DFT results

hybrid DFT (HSE06) gives interstitial H near the interface of Si4O5N2 on Si(001) (1.3 Å into the Si from interface 1, bonded to 1 Si at charge +1, bonded to 1 Si at charge -1) (remark: one site in one model; its depth differs with its charge) a net spin moment (charge state -1) of 0.00 μB, a length of the H atom's shortest bond, to Si (charge state -1) of 1.471 Å and an intrinsic atomic orbital (IAO) charge of the H atom (charge state -1) of -0.10 e.
hybrid DFT (HSE06) predicts that a Si dangling bond (backed by three O) near the interface of SiO2 on Si(111) (model 2) (1.2 Å into the amorphous SiO2 from interface 1) (remark: one site in one model) has a net spin moment (charge state +1) of 0.00 μB, a length of the Si atom's shortest bond, to O (charge state +1) of 1.579 Å and an intrinsic atomic orbital (IAO) charge of the Si atom (charge state +1) of 1.82 e.
hybrid DFT (HSE06) predicts that a Si vacancy with added H near the interface of SiO2 on the polar faces of 4H-SiC (3.2 Å into the 4H-SiC from interface 1, the Si face, (0001), of 4H-SiC against SiO2) (remark: one site in one model) has a net spin moment (charge state -1) of 2 μB, a length of the H atom's shortest bond, to C (charge state -1) of 1.097 Å, an intrinsic atomic orbital (IAO) charge of the H atom (charge state -1) of 0.21 e and a largest Hirshfeld spin of one atom, on C (charge state -1) of 0.56 μB.
hybrid DFT (HSE06) predicts that Ir on Pt's site beside a vacancy of Se in free-standing monolayer 1T-PtSe2 (remark: such sites, shapes and spins missed their lab check) has a net spin moment (charge +1) of 0.0 μB, a distance from the Ir atom to its nearest neighbour, Se (charge +1) of 2.39 Å, a Bader charge of the Ir atom (charge +1) of 0.17 e, a net spin moment (charge 0) of 1 μB, a distance from the Ir atom to its nearest neighbour, Se (charge 0) of 2.40 Å and a Bader charge of the Ir atom (charge 0) of 0.19 e.